Crystal; Space group; Case; Functional; Remark; Electronic DOS in a window of about ±0.2 eV centered on the Fermi energy [states/eV per atom]
(11-20) hexagonal AgC2KMo2 surface; P-6m2, hexagonal; thickness t = 6.2 Å; DFT (PBEsol); doubtful; 0.346